First-principles data

[PBEsol ΔSCF on r2SCAN geometries] InGaZnO4 (P2/m), Li on Zn's site, Ga and Zn ordered in rows, charge -1, atom: Zn with 5 O at 1.96 to 2.25 Å, 3.2 Å from the defect (remark: such values missed their lab check, which had only other elements): Zn 2p core-level shift relative to the perfect crystal = -0.42 eV
[PBEsol ΔSCF on r2SCAN geometries] wurtzite ZnO (P6_3mc), silver–sulfur complex (Ag_Zn–S_O), charge -1, atom: Zn with 3 O at 1.97 to 1.98 Å and 1 S at 2.22 Å, 2.2 Å from the defect (remark: such values missed their lab check, which had only other elements): Zn 2p core-level shift relative to the perfect crystal = -0.26 eV
[HSE06 ΔSCF on r2SCAN geometries] amorphous In-Ga-Zn oxide (In:Ga:Zn = 1:1:2), Zn atom (with a share of the trapped electrons; neighbours O at 1.97, 2.00 and 2.01 Å; nearest metal In at 2.53 Å; 2.34 Å from the defect) at an O vacancy holding one H (charge -1; as H on metal; the missing O was bonded to 1 In, 1 Ga and 2 Zn; nearest metals Zn at 2.1 Å, In at 2.3 Å, Zn at 2.3 Å, Ga at 2.5 Å and Ga at 3.4 Å) (remark: not checked against measurements; a learned potential made the glass; metals trap two of the electrons, and in HSE06 such forms are almost never as stable as charge +1; includes a lasting rearrangement of the glass; without the cell's charged background, about 0.2 eV higher per unit of positive charge): Zn 2p core-level shift (CLS) from the mean Zn binding energy in the pristine film = 0.12 eV
[HSE06 ΔSCF on r2SCAN geometries] a-InGaZnO (In:Ga:Zn = 3:1:1), Zn atom (neighbours O at 1.87, 1.94, 1.96 and 2.37 Å; nearest metal Zn at 2.79 Å; 2.82 Å from the defect) at interstitial H (charge +1; as a hydroxyl; nearest metals Zn at 2.4 Å, Zn at 2.4 Å, In at 2.6 Å, Zn at 2.8 Å and Zn at 2.9 Å) (remark: not checked against measurements; a learned potential made the glass; without the cell's charged background, about 0.2 eV higher per unit of positive charge): Zn 2p core-level shift (CLS) from the mean Zn binding energy in the pristine film = 0.38 eV
[LAK ΔSCF on r2SCAN geometries] amorphous indium zinc oxide with an atomic In:Zn ratio of 1:3, Zn atom (neighbours O at 1.93, 2.04, 2.12 and 2.15 Å; H at 1.77 Å; nearest metal Zn at 2.66 Å; 1.77 Å from the defect) at interstitial H (charge -1; as H on metal; nearest metals Zn at 1.8 Å, Zn at 1.9 Å, In at 2.1 Å, Zn at 2.9 Å and Zn at 3.0 Å) (remark: not checked against measurements; a learned potential made the glass; usually not the lowest form at this charge; without the cell's charged background, about 0.2 eV higher per unit of positive charge): Zn 2p core-level shift (CLS) from the mean Zn binding energy in the pristine film = -0.10 eV
[r2SCAN ΔSCF] a-InGaZnO (In:Ga:Zn = 5:1:6), Zn atom (with a share of the trapped electrons; neighbours O at 1.93, 2.08 and 2.13 Å; nearest metal Zn at 2.46 Å; 1.64 Å from the defect) at an O vacancy holding one H (charge -1; as H on metal; the missing O was bonded to 1 In and 3 Zn; nearest metals Zn at 1.6 Å, Zn at 1.8 Å, In at 2.0 Å, Zn at 2.2 Å and Zn at 3.1 Å) (remark: not checked against measurements; a learned potential made the glass; it may ionize in a larger cell; metals trap two of the electrons, and in HSE06 such forms are almost never as stable as charge +1; without the cell's charged background, about 0.2 eV higher per unit of positive charge): Zn 2p core-level shift (CLS) from the mean Zn binding energy in the pristine film = -0.22 eV
[r2SCAN ΔSCF] amorphous gallium zinc oxide with an atomic Ga:Zn ratio of 1:5, Zn atom (neighbours O at 1.92, 1.97 and 2.00 Å; H at 1.67 Å; nearest metal Zn at 2.97 Å; 1.67 Å from the defect) at an O vacancy holding one H (charge +1; as H on metal; the missing O was bonded to 4 Zn; nearest metals Zn at 1.7 Å, Zn at 2.1 Å, Zn at 2.8 Å, Zn at 3.2 Å and Zn at 3.6 Å) (remark: not checked against measurements; a learned potential made the glass; includes a lasting rearrangement of the glass; without the cell's charged background, about 0.2 eV higher per unit of positive charge): Zn 2p core-level shift (CLS) from the mean Zn binding energy in the pristine film = 0.05 eV
[HSE06 ΔSCF on r2SCAN geometries] a-InGaZnO (In:Ga:Zn = 10:1:1), Zn atom (neighbours O at 1.90, 1.96, 2.00, 2.14 and 2.46 Å; nearest metal In at 2.90 Å), quenched sample no. 1, free of defects (remark: not checked against measurements; a learned potential made the glass): Zn 2p core-level shift (CLS) from the mean Zn binding energy in the pristine film = -0.20 eV
[r2SCAN ΔSCF] a-InGaZnO (In:Ga:Zn = 1:3:6), Zn atom (with a share of the trapped electrons; neighbours O at 1.90, 2.06 and 2.10 Å; nearest metal In at 2.58 Å; 5.87 Å from the defect) at an O vacancy holding one H (charge -1; as H on metal; the missing O was bonded to 1 In, 1 Ga and 1 Zn; nearest metals Ga at 2.1 Å, Zn at 2.3 Å, Zn at 3.1 Å, In at 3.4 Å and Zn at 3.5 Å) (remark: not checked against measurements; a learned potential made the glass; it may ionize in a larger cell; metals trap two of the electrons, and in HSE06 such forms are almost never as stable as charge +1; without the cell's charged background, about 0.2 eV higher per unit of positive charge): Zn 2p core-level shift (CLS) from the mean Zn binding energy in the pristine film = -0.14 eV
[LAK ΔSCF on r2SCAN geometries] amorphous In-Ga-Zn oxide (In:Ga:Zn = 1:1:4), Zn atom (with a share of the trapped electrons; neighbours O at 1.87, 2.00 and 2.49 Å; nearest metal Zn at 2.48 Å; 1.58 Å from the defect) at an O vacancy holding one H (charge -1; as H on metal; the missing O was bonded to 1 In, 1 Ga and 2 Zn; nearest metals Zn at 1.6 Å, In at 1.6 Å, Zn at 2.1 Å, Zn at 2.4 Å and Ga at 2.9 Å) (remark: not checked against measurements; a learned potential made the glass; it may ionize in a larger cell; metals trap two of the electrons, and in HSE06 such forms are almost never as stable as charge +1; without the cell's charged background, about 0.2 eV higher per unit of positive charge): Zn 2p core-level shift (CLS) from the mean Zn binding energy in the pristine film = 0.01 eV
[LAK ΔSCF on r2SCAN geometries] amorphous gallium zinc oxide with an atomic Ga:Zn ratio of 1:1, Zn atom (with a share of the trapped electrons; neighbours O at 2.01, 2.20 and 2.27 Å; nearest metal Zn at 2.49 Å; 2.59 Å from the defect) at interstitial H (charge -1; as a hydroxyl; nearest metals Zn at 2.5 Å, Ga at 2.6 Å, Zn at 2.6 Å, Zn at 2.6 Å and Zn at 2.6 Å) (remark: not checked against measurements; a learned potential made the glass; it may ionize in a larger cell; metals trap two of the electrons, and in HSE06 such forms are almost never as stable as charge +1; includes a lasting rearrangement of the glass; without the cell's charged background, about 0.2 eV higher per unit of positive charge): Zn 2p core-level shift (CLS) from the mean Zn binding energy in the pristine film = -0.36 eV
[LAK ΔSCF on r2SCAN geometries] a-InGaZnO (In:Ga:Zn = 2:1:1), Zn atom (neighbours O at 1.89, 1.94, 1.97 and 2.32 Å; nearest metal Zn at 3.21 Å; 1.89 Å from the defect) at an O vacancy (charge +2; the missing O was bonded to 1 In, 1 Ga and 2 Zn; nearest metals Zn at 1.9 Å, In at 2.4 Å, Zn at 2.8 Å, Ga at 2.8 Å and Ga at 3.6 Å) (remark: not checked against measurements; a learned potential made the glass; includes a lasting rearrangement of the glass; without the cell's charged background, about 0.2 eV higher per unit of positive charge): Zn 2p core-level shift (CLS) from the mean Zn binding energy in the pristine film = 0.38 eV